Computed values

Task: estimate the HSE06 on r2SCAN geometries result for an In atom (with a share of the trapped electrons; neighbours O at 2.07, 2.19, 2.33 and 2.43 Å; nearest metal In at 2.92 Å; 2.65 Å from the defect) at interstitial H (charge -1; as a hydroxyl; nearest metals Zn at 2.4 Å, Ga at 2.6 Å, In at 2.6 Å, In at 2.9 Å and Zn at 3.2 Å) in amorphous InGaZnO4 (remark: such values missed their lab check, which had only other elements; a learned potential made the glass; it may ionize in a larger cell; metals trap two of the electrons, and in HSE06 such forms are almost never as stable as charge +1; includes a lasting rearrangement of the glass).
Answer: quadrupole coupling C_Q of ¹¹⁵In -376 MHz and field-gradient asymmetry η 0.26

Q: What does r2SCAN with semicore states give for an In atom (bonded to 5 O at 2.05 to 2.31 Å) (the higher in coupling of 2 such) in amorphous phase of In-Ga-Zn-O with 3:1:1 cation stoichiometry (quenched structure 2, no defects) (remark: such values missed their lab check, which had only other elements; a learned potential made the glass)?
A: The quadrupole coupling C_Q of ¹¹⁵In is -174 MHz.

Task: estimate the LAK on r2SCAN geometries result for an In atom (bonded to 5 O at 2.07 to 2.28 Å) (the lower in coupling of 2 such) in amorphous phase of In-Ga-Zn-O with 10:1:1 cation stoichiometry (quenched structure 1, no defects) (remark: such values missed their lab check, which had only other elements; a learned potential made the glass).
Answer: quadrupole coupling C_Q of ¹¹⁵In 136 MHz

Q: What does r²SCAN give for an In atom (bonded to 6 O; 3.56 Å from the defect) at interstitial H (charge -1; as H on metal; nearest metals In at 1.8 Å, Zn at 1.8 Å, Ga at 2.8 Å, In at 2.9 Å and Zn at 3.0 Å) in amorphous In-Ga-Zn oxide (In:Ga:Zn = 4:2:3) (remark: such values missed their lab check, which had only other elements; a learned potential made the glass; usually not the lowest form at this charge)?
A: The quadrupole coupling C_Q of ¹¹⁵In is -165 MHz and the field-gradient asymmetry η is 0.34.

Task: estimate the r²SCAN result for an In atom (bonded to 5 O; 3.13 Å from the defect) at an O vacancy (charge 0; the missing O was bonded to 3 In; nearest metals In at 1.9 Å, In at 2.4 Å, In at 3.1 Å, In at 3.7 Å and In at 3.8 Å) in non-crystalline In2O3 (remark: such values missed their lab check, which had only other elements; a learned potential made the glass; the structure isn't a minimum in HSE06; it may ionize in a larger cell; includes a lasting rearrangement of the glass).
Answer: quadrupole coupling C_Q of ¹¹⁵In 328 MHz and field-gradient asymmetry η 0.85

Task: estimate the r²SCAN result for an In atom (bonded to 5 O; 2.43 Å from the defect) at an O vacancy holding one H (charge -1; as H on metal; the missing O was bonded to 3 In; nearest metals In at 1.9 Å, In at 2.0 Å, In at 2.4 Å, In at 2.7 Å and Zn at 4.0 Å) in amorphous InZnO_x (In/Zn = 5/1) (remark: such values missed their lab check, which had only other elements; a learned potential made the glass; the structure isn't a minimum in HSE06; it may ionize in a larger cell; metals trap two of the electrons, and in HSE06 such forms are almost never as stable as charge +1).
Answer: quadrupole coupling C_Q of ¹¹⁵In 259 MHz and field-gradient asymmetry η 0.42

Q: What does LAK on r2SCAN geometries give for an In atom (with a share of the trapped electrons; neighbours O at 2.10, 2.20, 2.30 and 2.42 Å; nearest metal Zn at 2.58 Å; 3.84 Å from the defect) at interstitial H (charge -1; as a hydroxyl; nearest metals Zn at 2.4 Å, Zn at 2.5 Å, Ga at 2.5 Å, Ga at 2.8 Å and In at 3.2 Å) in amorphous phase of In-Ga-Zn-O with 1:1:4 cation stoichiometry (remark: such values missed their lab check, which had only other elements; a learned potential made the glass; it may ionize in a larger cell; metals trap two of the electrons, and in HSE06 such forms are almost never as stable as charge +1; includes a lasting rearrangement of the glass)?
A: The quadrupole coupling C_Q of ¹¹⁵In is -290 MHz and the field-gradient asymmetry η is 0.27.

Q: What does HSE06 on r2SCAN geometries give for an In atom (bonded to 5 O; 3.90 Å from the defect) at an O vacancy (charge 0; the missing O was bonded to 1 In, 1 Ga and 2 Zn; nearest metals Zn at 1.5 Å, Ga at 1.7 Å, In at 1.9 Å, Zn at 2.6 Å and Zn at 3.6 Å) in amorphous phase of In-Ga-Zn-O with 2:1:2 cation stoichiometry (remark: such values missed their lab check, which had only other elements; a learned potential made the glass; the sign means little, as η is near 1)?
A: The quadrupole coupling C_Q of ¹¹⁵In is 165 MHz.

Task: estimate the r2SCAN with semicore states result for an In atom (bonded to 5 O at 2.08 to 2.20 Å) in amorphous phase of In-Ga-Zn-O with 2:1:1 cation stoichiometry (quenched structure 6, no defects) (remark: such values missed their lab check, which had only other elements; a learned potential made the glass).
Answer: quadrupole coupling C_Q of ¹¹⁵In 73 MHz

Task: estimate the HSE06 on r2SCAN geometries result for an In atom (bonded to 5 O; to 6 O without the defect; 2.93 Å from the defect) at an O vacancy (charge 0; the missing O was bonded to 4 In; nearest metals In at 1.7 Å, In at 1.8 Å, In at 2.5 Å, Zn at 2.9 Å and In at 2.9 Å) in amorphous InZnO_x (In/Zn = 1/2) (remark: such values missed their lab check, which had only other elements; a learned potential made the glass; includes a lasting rearrangement of the glass).
Answer: quadrupole coupling C_Q of ¹¹⁵In 220 MHz

Task: estimate the HSE06 on r2SCAN geometries result for an In atom (bonded to 4 O; to 5 O without the defect; 2.31 Å from the defect) at an O vacancy (charge +2; the missing O was bonded to 4 In; nearest metals In at 2.1 Å, In at 2.3 Å, In at 2.3 Å, In at 2.6 Å and Zn at 3.0 Å) in amorphous InZnO_x (In/Zn = 1/1) (remark: such values missed their lab check, which had only other elements; a learned potential made the glass; the sign means little, as η is near 1).
Answer: quadrupole coupling C_Q of ¹¹⁵In 102 MHz

Q: What does HSE06 on r2SCAN geometries give for an In atom (bonded to 5 O; 2.63 Å from the defect) at interstitial H (charge -1; as a hydroxyl; nearest metals In at 2.6 Å, In at 2.7 Å, Ga at 2.9 Å, Ga at 3.0 Å and Ga at 3.2 Å) in amorphous InGaO_x (In/Ga = 1/2) (remark: such values missed their lab check, which had only other elements; a learned potential made the glass; metals trap two of the electrons, and in HSE06 such forms are almost never as stable as charge +1; includes a lasting rearrangement of the glass; the sign means little, as η is near 1)?
A: The quadrupole coupling C_Q of ¹¹⁵In is 327 MHz.

Task: estimate the r²SCAN result for an In atom (bonded to 5 O; 3.77 Å from the defect) at an O vacancy (charge 0; the missing O was bonded to 3 In; nearest metals In at 1.7 Å, In at 2.0 Å, In at 2.1 Å, In at 3.7 Å and In at 3.7 Å) in amorphous InGaO_x (In/Ga = 3/1) (remark: such values missed their lab check, which had only other elements; a learned potential made the glass; the structure isn't a minimum in HSE06; it may ionize in a larger cell).
Answer: quadrupole coupling C_Q of ¹¹⁵In 138 MHz and field-gradient asymmetry η 0.62

Q: What does HSE06 on r2SCAN geometries give for an In atom (with a share of the trapped electrons; neighbours O at 2.09, 2.25 and 2.32 Å; H at 2.21 Å; nearest metal In at 2.88 Å; 1.92 Å from the defect) at an O vacancy holding one H (charge -1; as H on metal; the missing O was bonded to 3 In; nearest metals In at 1.9 Å, In at 2.2 Å, In at 2.4 Å, In at 2.5 Å and Ga at 3.6 Å) in amorphous In-Ga-Zn oxide (In:Ga:Zn = 5:1:6) (remark: such values missed their lab check, which had only other elements; a learned potential made the glass; it may ionize in a larger cell; metals trap two of the electrons, and in HSE06 such forms are almost never as stable as charge +1; includes a lasting rearrangement of the glass)?
A: The quadrupole coupling C_Q of ¹¹⁵In is -392 MHz and the field-gradient asymmetry η is 0.51.

Q: What does HSE06 on r2SCAN geometries give for an In atom (bonded to 6 O at 2.10 to 2.44 Å) in amorphous phase of In-Ga-Zn-O with 5:1:3 cation stoichiometry (quenched structure 2, no defects) (remark: such values missed their lab check, which had only other elements; a learned potential made the glass)?
A: The quadrupole coupling C_Q of ¹¹⁵In is 116 MHz.

Q: What does LAK on r2SCAN geometries give for an In atom (bonded to 5 O at 2.08 to 2.21 Å) in amorphous phase of In-Ga-Zn-O with 1:1:2 cation stoichiometry (quenched structure 2, no defects) (remark: such values missed their lab check, which had only other elements; a learned potential made the glass)?
A: The quadrupole coupling C_Q of ¹¹⁵In is -106 MHz.